Computed values

sapphire (Al$_2$O$_3$), aluminum-site chromium, 1×10^20 uncharged defects per cm³, each with 3 unpaired electrons; PBEsol (partly with r²SCAN force constants) + T-matrix and Boltzmann transport (remark: the same calculation in r2SCAN missed its lab check; leaves out scattering by the defect's spin or reorientation); lattice thermal conductivity perpendicular to the c axis at 300 K 34.2 W/mK; c-axis lattice thermal conductivity κ$_L$ at 300 K 34.7 W/mK